PBEsol on r2SCAN geometries gives the In_Mo defect in Mo3Al in Pm-3n (element-rich limits at μi = μi(pure element) or where a vacancy formation energy reaches zero, other compounds neglected) (remark: not checked against measurements) a solution energy (Mo-rich, In from bulk In) of 2.35 eV and a solution energy (Al-rich, In from bulk In) of 2.03 eV.